formula & symmetry & method & remark & result \\
\hline
LaMg9Ga3 & C2/m & r²SCAN & - & resistivity × MFP, worst axis 26.5 ×10⁻¹⁶ Ω m² \\
KPaO2S & P4mm & r²SCAN shifted to the HSE06 gap + spin-orbit coupling & - & refractive index n (λ → ∞) 2.10; ε∞ 4.39; n(589 nm) 2.18; birefringence in the long-wavelength limit 0.259; birefringence (λ = 589 nm) 0.329; constringence 17 \\
SrCd2Sb2 & P-3m1 & r²SCAN+rVV10 & - & E_above_hull 0.0 meV per atom; cohesive energy per atom 2.68 eV atom⁻¹; volumetric mass density 6.11 g/cc; energy of formation including the spin-orbit interaction -0.637 eV atom⁻¹ \\
CrMoF6 & R-3 & r²SCAN+U & - & elastic constant C11 63.7 GPa; elastic constant C12 -6.7 GPa; elastic constant C13 31.7 GPa; elastic constant C33 88.2 GPa; elastic constant C44 56.5 GPa; elastic constant C14 -28.1 GPa \\
NaLiMn2F6 & R3 & r²SCAN+U & - & dNN(Li–F) 2.03 Å; dNN(Mn–F) 2.07 Å; dNN(Na–F) 2.18 Å \\
Ca2ScIrO6 & P2_1/c & r²SCAN & - & resistivity × MFP, worst axis 42.1 ×10⁻¹⁶ Ω m²; spin polarization P of the electric current -100 % \\
Sr6La4Zn3Ru2O20 & P1 & r²SCAN & - & conduction-band density-of-states effective mass 6.9 m₀; Nc at 300 K 4.6e+20 per cm³; energy separation to the next conduction band of the same spin 0.01 eV; mh* 1.4 m₀; effective hole mass for density of states calculations 2.7 m₀; effective density of states for holes at T = 300 K 1.1e+20 per cm³ \\
RuRh2Pd & R-3m & r²SCAN & - & mean atomic volume 13.9 Å³/atom \\
Nd6N3S4Cl & Pnma & HSE06 & 4f levels left out & theoretical direct gap Eg^dir 1.97 eV \\
Ca2Pd2P & C2/c & r²SCAN & - & Ca-site Vzz 2.19 ×10²¹ V/m²; EFG asymmetry (Ca) 0.95; magnitude of CQ(Ca) 2.16 MHz; highest nuclear quadrupole resonance frequency of calcium 0.418 MHz; P-site Vzz 4.51 ×10²¹ V/m²; EFG asymmetry (P) 0.15 \\
MgGeF6 & R-3 & r²SCAN & - & ab-plane hole mass 15 m₀; mh* (∥ c) 9.7 m₀ \\
Sr6SnGe2 & Immm & r²SCAN & - & interstitial electron count per f.u. 0.77 \\